Pt$_{2}$RhGa (space group P4/mmm)
functional: r2SCAN meta-GGA
atomic volume: 14.5 Å^3/atom

Ga$_{4}$SnS$_{7}$ (space group Pc)
functional: r2SCAN meta-GGA
G-modulus: 20.5 GPa
elastic modulus (E): 51.2 GPa
Poisson's coefficient ν: 0.25
crystal density: 3.67 g cm⁻³
K: 34.0 GPa
A^U: 0.68
measured: density = 3.757 g/cm³ (monoclinic, calculated from X-ray cell)